Simulation summary

Pb segregated at the Σ5 (310)[001] symmetric tilt grain boundary in fcc Au, most compressed Au substitutional site, solute coverage 1/0.54 nm⁻² / r²SCAN (remark: this method missed its lab check) / E$_{seg}$ relative to a substitutional site in bulk Au (negative if bound) -0.03 eV